Mg3TiVN5 (P21) / r2SCAN / shear modulus G 61 GPa / E 160 GPa
PdBe5(100) surface (#216) / r2SCAN / surface energy 2.50 J m⁻²
Cs3Cu5O4 (#14) / r2SCAN+U / BTE-calculated LTC along the a axis at room temperature using r2SCAN+U 0.62 W/mK / lattice thermal conductivity along the b axis at room temperature (BTE, r2SCAN+U) 0.54 W/mK / c-axis lattice thermal conductivity at room temperature from the Boltzmann transport equation with r2SCAN+U 0.49 W/mK / maximum directional κ_L at room temperature from the r2SCAN+U phonon Boltzmann transport equation 0.62 W/mK / Λ_50 (r2SCAN+U phonon BTE, 300 K) 13.1 nm / directionally averaged isotopically pure lattice thermal conductivity κ_lat at room temperature from the Boltzmann transport equation with r²SCAN+U 0.55 W/mK
BaZnClF3 (#36) / TASK / calculated offset of the lowest direct gap above the band gap from the TASK meta-GGA 0.39 eV
AlTi3N4 (#221) / r2SCAN / bulk modulus B_0 287 GPa
Be2PtS3 (#115) / HSE06 / calculated VBM–CBM gap 2.36 eV
Se8S (#13) / HSE06 / calculated direct band gap 1.63 eV
HfTiO4 (#2) / r2SCAN+rVV10 / volume per atom 10.7 Å3/atom